Simulation summary

When a Cl atom occupying a S lattice site in Zn$_3$P$_2$S$_8$ (P-4n2) (8i site at (0.03, 0.24, 0.37)) is calculated with r²SCAN with HSE06 band edges (remark: further charges may be stable), the ZPL of the conduction-band-to-defect transition (initial charge state 0) is 1.74 eV, the reorganisation energy λ for electron capture by a centre of charge 0 is 1.06 eV, the mean phonon energy of the q → q − 1 electron-capture transition with q = 0 is 30 meV, the lower-bound Huang-Rhys factor for capture of an electron by the defect with charge 0 is 35.2, the classical barrier for nonradiative electron capture in the 0 charge state is 0.11 eV and the PL peak position for radiative electron capture by the 0 charge state is 0.68 eV.

When N on S's site in antifluorite Na2S (Fm-3m) is calculated with r²SCAN with HSE06 band edges, the ZPL energy for hole capture by the -1 charge state is 2.69 eV, the E$_{rel}$ (h⁺ capture at q = -1) is 0.66 eV, the average phonon energy for hole capture in charge state -1 is 29 meV, the lower-bound Huang-Rhys factor for capture of a hole by the defect with charge -1 is 22.5, the classical barrier height E$_b$ for nonradiative h⁺ capture at q = -1 is 1.59 eV and the peak emission energy E$_{em}$ for hole capture at charge -1 (if radiative) is 2.04 eV.